DFT results

Task: estimate the DFT (r2SCAN) result for Ti0.55La0.27Nb0.18 glass (remark: a learned potential made the glass).
Answer: density 5.872 g/cm³, mean bond length 3.141 Å and formation energy 0.227 eV/atom

Task: estimate the r²SCAN+rVV10 result for amorphous Te0.37Se0.28Si0.26Ge0.09 (remark: a learned potential made the glass).
Answer: density 4.140 g/cm³, Young's modulus 16.5 GPa, mean coordination 2.69, mean bond length 2.461 Å and formation energy -0.139 eV/atom

Q: What does r²SCAN+rVV10 give for amorphous Sn0.55Ga0.25Zn0.2O1.68 (remark: a learned potential made the glass)?
A: The density is 6.105 g/cm³, the Young's modulus is 117 GPa, the mean coordination of the cations is 5.25, the mean bond length is 2.017 Å and the formation energy is -1.77 eV/atom.

Q: What does r²SCAN+rVV10 give for amorphous In0.45Sn0.38Si0.17O1.78 (remark: a learned potential made the glass)?
A: The density is 6.069 g/cm³, the Young's modulus is 105 GPa, the mean coordination of the cations is 5.39, the mean bond length is 2.056 Å and the formation energy is -1.98 eV/atom.

Q: What does r²SCAN+rVV10 give for amorphous Nb71Ba29 oxide (remark: a learned potential made the glass)?
A: The density is 4.707 g/cm³, the Young's modulus is 57.1 GPa, the mean coordination of the cations is 6.33, the mean bond length is 2.285 Å and the formation energy is -3.03 eV/atom.

Q: What does r²SCAN+rVV10 give for amorphous In65Ga18Zn17 oxide (remark: a learned potential made the glass)?
A: The density is 6.516 g/cm³, the Young's modulus is 111 GPa, the mean coordination of the cations is 5.27, the mean bond length is 2.095 Å and the formation energy is -1.79 eV/atom.

Q: What does r²SCAN+rVV10 give for amorphous Hf0.65Ti0.18La0.17O1.92 (remark: a learned potential made the glass)?
A: The density is 7.845 g/cm³, the Young's modulus is 128 GPa, the mean coordination of the cations is 6.33, the mean bond length is 2.159 Å and the formation energy is -3.68 eV/atom.

Task: estimate the r²SCAN+rVV10 result for amorphous As0.42S0.38Se0.13Sb0.07 (remark: a learned potential made the glass).
Answer: density 3.812 g/cm³, Young's modulus 15.8 GPa, mean coordination 2.50, mean bond length 2.384 Å and formation energy -0.0574 eV/atom

Task: estimate the r²SCAN+rVV10 result for amorphous Ti0.75La0.19Ta0.06O1.94 (remark: a learned potential made the glass).
Answer: density 4.809 g/cm³, Young's modulus 116 GPa, mean coordination of the cations 6.13, mean bond length 2.100 Å and formation energy -3.41 eV/atom

Task: estimate the r²SCAN+rVV10 result for amorphous SiTiOx (Si:Ti = 83:17) (remark: a learned potential made the glass).
Answer: density 2.406 g/cm³, Young's modulus 63.4 GPa, mean coordination of the cations 4.05, mean bond length 1.657 Å and formation energy -3.01 eV/atom

Task: estimate the DFT (r2SCAN) result for Fe0.65P0.17B0.13Co0.05 glass (remark: a learned potential made the glass).
Answer: density 6.997 g/cm³, mean coordination 11.8, mean bond length 2.481 Å and formation energy -0.0972 eV/atom

Q: What does r²SCAN+rVV10 give for amorphous Sn11Ge6Sb6Te77 (remark: a learned potential made the glass)?
A: The density is 5.800 g/cm³, the Young's modulus is 23.5 GPa, the mean coordination is 2.68, the mean bond length is 2.876 Å and the formation energy is 0.0189 eV/atom.